DFT results

MoO2Cl2* on Si-terminated t-MoSi2(112) by detailed balance with unit sticking on r²SCAN+rVV10//rev-vdW-DF2 (remark: the same calculation in rev-vdW-DF2 missed its lab check on binding energies; some starts fell apart, so it may be short-lived) → log10 of the desorption rate constant in s⁻¹ (200 °C) -15.6, log10 of the desorption rate constant in s⁻¹ (300 °C) -9.8, log10 of the desorption rate constant in s⁻¹ (400 °C) -5.7
Al(CH3)Br2 on the (111) surface of molybdenum by detailed balance with unit sticking on r²SCAN+rVV10//rev-vdW-DF2 (remark: the same calculation in rev-vdW-DF2 missed its lab check on binding energies) → log10 of the desorption rate constant in s⁻¹ (200 °C) -26.3, log10 of the desorption rate constant in s⁻¹ (300 °C) -18.6, log10 of the desorption rate constant in s⁻¹ (400 °C) -13.2
HCHO on the (10-15) surface of ruthenium by detailed balance with unit sticking on r²SCAN+rVV10//rev-vdW-DF2 (remark: the same calculation in rev-vdW-DF2 missed its lab check on binding energies) → log10 of the desorption rate constant in s⁻¹ (200 °C) -4.6, log10 of the desorption rate constant in s⁻¹ (300 °C) -0.9, log10 of the desorption rate constant in s⁻¹ (400 °C) 1.6
Al(acac)Cl2* on Al/Ni-terminated NiAl(110), acac: acetylacetonate by detailed balance with unit sticking on rev-vdW-DF2 (remark: this method missed its lab check on binding energies) → log10 of the desorption rate constant in s⁻¹ (200 °C) 7.3, log10 of the desorption rate constant in s⁻¹ (300 °C) 9.1, log10 of the desorption rate constant in s⁻¹ (400 °C) 10.3
C2H2 on the Si-terminated (111) surface of CoSi2 by detailed balance with unit sticking on rev-vdW-DF2 (remark: this method missed its lab check on binding energies) → log10 of the desorption rate constant in s⁻¹ (200 °C) -8.4, log10 of the desorption rate constant in s⁻¹ (300 °C) -3.9, log10 of the desorption rate constant in s⁻¹ (400 °C) -0.8
HCN on a C54 TiSi2(131) surface terminated by both Si and Ti atoms (indexed with a < b < c) by detailed balance with unit sticking on r²SCAN+rVV10//rev-vdW-DF2 (remark: the same calculation in rev-vdW-DF2 missed its lab check on binding energies; the surface itself rearranges) → log10 of the desorption rate constant in s⁻¹ (200 °C) -5.7, log10 of the desorption rate constant in s⁻¹ (300 °C) -1.8, log10 of the desorption rate constant in s⁻¹ (400 °C) 1.0
F adatom on Ir(211) by detailed balance with unit sticking on rev-vdW-DF2 (remark: this method missed its lab check on binding energies) → log10 of the desorption rate constant in s⁻¹ (200 °C) -30.3, log10 of the desorption rate constant in s⁻¹ (300 °C) -22.5, log10 of the desorption rate constant in s⁻¹ (400 °C) -17.0
TaCl5 on the Al-terminated (110) surface of Al3Ta by detailed balance with unit sticking on r²SCAN+rVV10//rev-vdW-DF2 (remark: the same calculation in rev-vdW-DF2 missed its lab check on binding energies) → log10 of the desorption rate constant in s⁻¹ (200 °C) -9.1, log10 of the desorption rate constant in s⁻¹ (300 °C) -4.5, log10 of the desorption rate constant in s⁻¹ (400 °C) -1.4
HfCl3 adsorbate on the Si termination of HfSi(210) (axis convention b < c < a) by detailed balance with unit sticking on r²SCAN+rVV10//rev-vdW-DF2 (remark: the same calculation in rev-vdW-DF2 missed its lab check on binding energies) → log10 of the desorption rate constant in s⁻¹ (200 °C) -24.1, log10 of the desorption rate constant in s⁻¹ (300 °C) -16.9, log10 of the desorption rate constant in s⁻¹ (400 °C) -11.8
CH3C(O)NCH2 adsorbed on Rh(111) by detailed balance with unit sticking on RPBE//rev-vdW-DF2 (remark: the same calculation in rev-vdW-DF2 missed its lab check on binding energies) → log10 of the desorption rate constant in s⁻¹ (200 °C) 8.3, log10 of the desorption rate constant in s⁻¹ (300 °C) 10.2, log10 of the desorption rate constant in s⁻¹ (400 °C) 11.4
CH3NC(CH3)NCH2/δ-Ni2Si(100) (Ni-terminated, axes b < a < c) by detailed balance with unit sticking on r²SCAN+rVV10//rev-vdW-DF2 (remark: the same calculation in rev-vdW-DF2 missed its lab check on binding energies) → log10 of the desorption rate constant in s⁻¹ (200 °C) -13.5, log10 of the desorption rate constant in s⁻¹ (300 °C) -7.9, log10 of the desorption rate constant in s⁻¹ (400 °C) -4.0
Hacac adsorbed on Al-terminated RuAl(100), Hacac: acetylacetone (enol) by detailed balance with unit sticking on r²SCAN+rVV10//rev-vdW-DF2 (remark: the same calculation in rev-vdW-DF2 missed its lab check on binding energies; some starts fell apart, so it may be short-lived) → log10 of the desorption rate constant in s⁻¹ (200 °C) -8.0, log10 of the desorption rate constant in s⁻¹ (300 °C) -3.2, log10 of the desorption rate constant in s⁻¹ (400 °C) 0.1
Co(iPr-amd)2 adsorbed on Co(0001), iPr-amd: N,N'-diisopropylacetamidinate by detailed balance with unit sticking on rev-vdW-DF2 (remark: this method missed its lab check on binding energies) → log10 of the desorption rate constant in s⁻¹ (200 °C) -10.8, log10 of the desorption rate constant in s⁻¹ (300 °C) -5.1, log10 of the desorption rate constant in s⁻¹ (400 °C) -1.2